When Al2AsSb in R3m is calculated with DFT (PBE) (remark: doubtful: it includes the strain energy of another functional's geometry), the enthalpy of formation is -0.29 eV per atom.